According to DD-RSH-CAM, O-site P in polar orthorhombic ZrO₂ (site 4a at 0.13 0.43 0.36) (remark: further charges may be stable) has a transition level above valence band (+3/+1) of 3.61 eV, a transition level below conduction band (+3/+1) of 2.83 eV, a transition level above valence band (+1/-1) of 3.93 eV and a transition level below conduction band (+1/-1) of 2.51 eV.
At the r2SCAN+rVV10 with HSE06 band edges level, As vacancy in CaAl2Si2-type BaMg2As2 (space group P-3m1) (in the growth that favours it most) (remark: further charges may be stable) shows a formation energy with Fermi level in mid gap of 0.84 eV.